Computed values

[G0W0@r2SCAN] rock-salt ScN in Fm-3m: calculated least direct gap by G0W0 with spin-orbit coupling = 2.11 eV, calculated excess of the least direct gap over the band gap by G0W0 with spin-orbit coupling = 1.02 eV
[DFT (r2SCAN)] B19 TiPd in Pmma, (111) surface: work function = 4.04 eV
[r2SCAN+rVV10] Ho4Te3S4 in C2/m: density = 6.58 g/cm³, energy above competing phases = -4 meV/atom
[DFT (r2SCAN)] HfIr3B4 in P63/m: formation energy = -0.56 eV per atom
[r2SCANh] AgSbSe3 in Pnma: volume = 26.8 Å³ per atom
[r2SCAN+U] clinopyroxene NaGe2VO6: net magnetic moment = 0.00 μB per atom
[r2SCANh] PbSnTe2 in P4/mmm: formation energy = -0.38 eV per atom
[r2SCAN+rVV10] Bi2Ta3S6 in P63/mcm: net magnetic moment = 0.00 μB per atom
[DFT (r2SCAN)] ScHf5N3 in C2/m: density = 11.76 g/cm³, energy above competing phases = 75 meV/atom, cohesive energy = 6.93 eV/atom, states at Fermi level = 0.37 per eV per atom
[hybrid DFT (HSE06)] Al8TiGe7O28 in P1: formation energy = -2.46 eV per atom
[hybrid DFT (HSE06)] Tm4N3S in R-3m (remark: 4f moments left out): net magnetic moment = 0.00 μB per atom
[r2SCAN+rVV10] SrPt4As6 in C2/c: volume = 19.6 Å³ per atom